Simulation summary

ordered Sr0.5Ca0.5AgBr3 [#146] | r2SCAN+rVV10 | mean Bader basin volume (Ag): 20.3 Å³ | mean Bader basin volume (Sr): 19.6 Å³ | mean Bader basin volume (Ca): 13.9 Å³ | mean Bader basin volume (Br): 37.7 Å³
GeAsTe3 [#162] | r2SCAN+rVV10 | mean Bader basin volume (Ge): 19.9 Å³ | mean Bader basin volume (As): 21.0 Å³ | mean Bader basin volume (Te): 37.1 Å³
CaYSc2S4 [P2/m] | DFT-r2SCAN | mean Bader basin volume (Ca): 12.5 Å³ | mean Bader basin volume (Y): 15.1 Å³ | mean Bader basin volume (Sc): 11.1 Å³ | mean Bader basin volume (S): 26.8 Å³
sodium cobalt oxide (Na10Co4O9) [#2] | r2SCAN+U | mean Bader basin volume (Na): 8.9 Å³ | mean Bader basin volume (Co): 16.8 Å³ | mean Bader basin volume (O): 18.5 Å³